First-principles data

crystal	system	theory	remark	mean Br-Si ICOHP for added bromine bonded to 1 Si [eV]	mean ICOBI per Br–Si bond, added Br with 1 Si neighbors
Br adsorbed on clean Si(111)-2×2 (adatom and rest-atom structure), 5.2 atoms/nm²	periodic surface cell, 1.53 nm² in area	r2SCAN+rVV10	a rebuilt layer, which a real surface needn't reach; from a provisional projection	-6.06	0.89